With r²SCAN+rVV10, we obtain for a surface Hf atom (bonded to 6 O, and to Si of the adsorbate; 1.1 Å below the adsorbate-free surface's top heavy atom) beside the adsorbed product of the step SiCl3* → SiCl2* + Cl* (earlier: Si2Cl6 dissociates at its bond to SiCl3; SiCl3 = trichlorosilyl) on bare monoclinic HfO2(-111) (coverage 0.76 per nm²) (remark: the product may have lower forms) a length of the shortest hafnium–oxygen bond of 2.03 Å, a largest bonded Hf–O distance of 2.35 Å and a Hf–Si(ads) bond length of 2.84 Å.